We ran r²SCAN+rVV10 on Mg2BaSe3 (Immm) and found that its incompressibility is 51 GPa. We ran r2SCAN on CoNi5S8 (F-43m) and found that its incompressibility is 93 GPa. We ran r²SCAN+rVV10 on MnGe2Se4 (R-3m) and found that its incompressibility is 42 GPa. When SiNF (Pmn21) is calculated with r²SCAN+rVV10, the incompressibility is 82 GPa.